tungsten (space group No. 229), In randomly substituted for W, concentration of 3.0 per 100 host sites by PBEsol → typical nearest-neighbour In–In separation 5.36 angstrom, typical distance d(In–W) to the closest W atom 2.78 angstrom, typical nearest-neighbour W–W separation 2.70 angstrom